Simulation summary

S on Si's site with added H near the interface of pseudomorphic Si0.75Ge0.25 on Si(001), in the Si0.75Ge0.25, 3.3 Å away from interface 1 by TASK (remark: one site in one model; the same calculation in HSE06 missed its lab check) → +1/0 trap level above the Si0.75Ge0.25 valence band edge 0.75 eV